Computed values

Compound & Case & Functional & Remark & Minimum W–Mo separation [angstrom] & W solute Bader net charge [e] & Extra boundary-normal displacement of the grains compared with the clean boundary (positive = expansion) [angstrom] \\
\hline
bcc Mo Σ13(510)[001] symmetric tilt GB with W solute & substituting for Mo, 1.32 solute atoms per nm² & r²SCAN & the solute's site lies off the boundary plane & 2.64 & -0.16 & 0.00 \\